A neutral Se interstitial in S3SeVW (P3m1, #156) (relative to the pure elements, supercell of 36 atoms) was studied in HSE06+D3(BJ) (remark: doubtful: it includes the strain energy of another functional's geometry), where its ΔE_f equals 1.37 eV.
Within HSE06+D3(BJ), Cl replacing S (site 6 of 7) in S7SeV2W2 (P3m1, #156) (sublattice concentration 1/21) is found to have a density of states within about 0.4 eV of the Fermi energy of 0.097 states/eV per atom, a spin polarisation of the electronic states near the Fermi level of -42.44 %, a net μ_spin per cell of 5.268 μB and a maximum spin magnetic moment on a single atom of 1.181 μB.
Within HSE, a neutral Si vacancy (site 4 of 4) in Co5Ni3Si4 (Pm, #6) (relative to the pure elements, supercell of 24 atoms) (remark: doubtful: it includes the strain energy of another functional's geometry) is found to have a ΔE_f of -2.19 eV.
Within HSE, Se replacing As (site 4 of 4) in As4Ga7NP2 (P1, #1) (sublattice concentration 1/8) is found to have a computed max. energy gap near E_F of 0.594 eV and a computed E_gap (HOMO-LUMO) of 0.000 eV.
Within GGA-PBEsol, neutral Sn on the Au site (site 2 of 3) in Au5SnY6 (Cmmm, #65) (relative to the pure elements, supercell of 36 atoms) (remark: doubtful) is found to have a ΔE_f of 0.40 eV.
Within GGA-PBEsol, an AlO8ScTa2(010) slab (Cmmm, #65) (10.1 Å slab) is found to have an E_surf of 0.54 J/m².
a BiLuO3(100) slab (Pnma, #62) (12.2 Å slab) was studied in GGA-PBEsol, where its ionization potential (IP) equals 5.55 eV.
Within r²SCAN, Al2CoCuRu2 (P4/mmm, #123) is found to have a density of states within about 0.2 eV of the Fermi energy of 1.005 states/eV per atom.
Within BEEF-vdW, Co replacing Ni in Ni4P4Ti5 (P-1, #2) (sublattice concentration 1/8) (remark: doubtful: it includes the strain energy of another functional's geometry) is found to have a substitution energy E_sub of 0.15 eV.
an AlNb5(010) slab (Cmmm, #65) (6.8 Å slab) was studied in BEEF-vdW, where its electron work function equals 4.93 eV.
A neutral Pd vacancy in MnPPd (P4/nmm, #129) (supercell size: 24 atoms) was studied in PBEsol+DMFT, where its largest paramagnetic-state d-shell local moment at long times equals 1.893 μB and its max. instantaneous d moment equals 2.570 μB.
AgS3ScSn (Cmcm, #63) was studied in MACE-MPA-0 (machine-learned potential), where its incompressibility equals 34 GPa.
A 2D sheet of 4H-silver monoiodide (2-layer slab) was studied in r2SCAN+D3(BJ), where its CBM depth below vacuum equals 3.73 eV.
Within r2SCAN+SOC, a Sn7Y3(100) slab (Cmmm, #65) (8.7 Å slab) is found to have an electron work function of 3.93 eV.
Within AM05, a CuHfNi2(100) slab (I4/mmm, #139) (5.6 Å slab) (remark: doubtful: it includes the strain energy of another functional's geometry) is found to have an E_surf of 2.62 J/m².
CN2Ti6 (P4_2/mnm, #136) was studied in r²SCAN, where its lattice parameter a equals 4.959 Å and its c equals 9.176 Å.
A neutral Gd vacancy in GdInO3 (gadolinium indate) (Pnma, #62) (supercell size: 40 atoms) was studied in LC-ωPBE (remark: doubtful: the run may have ended in a false, metastable or unconverged electronic or spin state), where its net μ_spin per cell equals 46 μB.
Within vdW-DF2, Zn replacing Bi (site 2 of 2) in Bi4GeSe7 (P-3m1, #164) (sublattice concentration 1/12) (remark: doubtful: it includes the strain energy of another functional's geometry) is found to have a substitution energy E_sub of 0.51 eV.
Within PET-MAD-S 1.6 (machine-learned potential), Ba3WO6 (tribarium tungstate) (C2/m, #12) is found to have a lowest q = 0 optical phonon frequency ν_opt (minus sign if imaginary) of 65.37 cm-1.
Within HSE06+D3(BJ), neutral S on the Se site (site 2 of 5) in Ga5In3S3Se5 (P3m1, #156) (supercell size: 64 atoms) is found to have a computed max. energy gap near E_F of 1.650 eV and a computed E_gap (HOMO-LUMO) of 1.650 eV.
Mg6NSi2 (Fm-3m, #225) was studied in BEEF-vdW (remark: without LO-TO splitting), where its highest-frequency Γ mode without LO–TO splitting equals 522 cm-1.
Within SCAN+rVV10, the (001) surface of NbPt2Pd6 (C2/m) (17.7 Å film) (remark: doubtful: it includes the strain energy of another functional's geometry) is found to have an E_surf of 1.95 J/m².
Sb replacing Pb (site 2 of 2) in Pb2ZrTiO6 (lead zirconate titanate 50/50) (R3m, #160) (sublattice concentration 1/8) was studied in HSE, where its computed max. energy gap near E_F equals 3.551 eV, its computed E_gap (HOMO-LUMO) equals 0.000 eV, its net μ_spin per cell equals 1 μB and its maximum spin magnetic moment on a single atom equals 0.201 μB.
A neutral Al vacancy in AlCdCuS3 (Cm, #8) (supercell size: 36 atoms) was studied in r²SCAN, where its avg. 1NN radial relaxation around the defect (+ outward, − inward) equals -0.014 Å and its displacement d_max of the most displaced host atom equals 0.167 Å.